Computed values

DFT (r2SCAN) run on amorphous InGaZnO4 of low density (4.75 g/cm³), O atom (bonded to 3 In and 1 Ga; 3.29 Å from the defect) at an O vacancy (charge +2; the missing O was bonded to 1 In, 1 Ga and 1 Zn; nearest metals Zn at 2.3 Å, In at 3.3 Å, Ga at 3.3 Å and In at 3.6 Å) (remark: not checked against measurements; a learned potential made the glass; without the cell's charged background, about 0.2 eV higher per unit of positive charge; with the core hole its sign may differ) finished: initial-state O 1s core-level binding energy shift relative to the O average in the defect-free film = -0.21 eV, initial-state O 1s core-level binding energy shift relative to the same atom in the defect-free structure = 0.09 eV